First-principles data

Calculations on Y2TcO5 [I4/m, tetragonal] with hybrid DFT (HSE06) yield a computed band gap of 1.92 eV.

With hybrid DFT (HSE06), we obtain for MgAl2SiN4 [Pmn21, orthorhombic] a computed band gap of 5.68 eV.

With DFT (r2SCAN), we obtain for Pd4S [C2/m, monoclinic] a computed band gap of 0.00 eV.

With hybrid DFT (HSE06), we obtain for hexagonal delafossite CuScO2 a computed band gap of 3.70 eV. As measured, CuScO2 (phase not stated) has an optical gap of 3.3 eV.

With DD-r2SCANH with spin-orbit coupling, we obtain for K4PbF6 [R-3c] a computed band gap of 8.20 eV.

With hybrid DFT (HSE06), we obtain for Cd2AlPaO6 [P21/c] a computed band gap of 3.62 eV.

Calculations on wurtzite GaAs with r2SCANh yield a computed band gap of 1.50 eV. When GaAs (F-43m) is measured, the band gap is 1.42 eV (300 K, bulk).

Calculations on fergusonite LuTaO4 [C2/c, monoclinic] with hybrid DFT (HSE06) yield a computed band gap of 5.75 eV.

With hybrid DFT (HSE06), we obtain for CH3NH3TlGe2Cl5F [P1, triclinic] a computed band gap of 3.74 eV.

Calculations on thortveitite-type Mg2As2O7 with hybrid DFT (HSE06) yield a computed band gap of 5.58 eV.

Calculations on LiNbSeS [R3m, rhombohedral] with r2SCAN+rVV10 yield a computed band gap of 0.78 eV.

Calculations on SeO3 [R-3c] with G0W0 with spin-orbit coupling yield a computed band gap of 2.35 eV.